Pb3Ga in #225 by DFT-PBEsol -> density of electronic states g(E) within roughly 0.2 eV on either side of the Fermi level 0.634 states/eV per atom
Fe2SbPSe6, isolated sheet by DFT-PBEsol -> mean nearest-neighbour distance 2.332 Å, thickness between the outermost atoms 3.341 Å, a-axis lattice constant 6.227 Å, average distance from the Fe site to its 6 nearest neighbors 2.389 Å